Simulation summary

| Compound | Space group | System | Functional | Result |
|---|---|---|---|---|
| NaBiH₆ | R-3, #148 | ε_biax = -0.75% in the (0001) plane | PBE | mass per unit volume 3.581 g cm⁻³; mean distance to the closest neighbouring atom 1.961 Å; shortest Bi–neighbor distance in the first coordination shell 1.914 Å; longest Bi bond length in the first coordination shell 1.914 Å |
| InAlO₃ | Cc, #9 | +3% axial strain along [010] at fixed cross-section | HSE06@PBE | calculated band gap Eg 3.67 eV |
| PdPt₃Ge₄ | Pm, #6 | ε_biax = +2.25% in the (010) plane | PBE | average DOS within approximately ±0.2 eV of the Fermi level 0.273 states/eV per atom; strain energy 8.041 meV per atom; mean in-plane normal stress in the tension-positive convention 3.231 GPa |
| HfZr2CN2 | C2/m | +1% biaxial strain in the (001) plane | PBEsol | longest Hf bond length in the first coordination shell 2.310 Å; out-of-plane strain ε⊥ for the (001) orientation -0.656 % |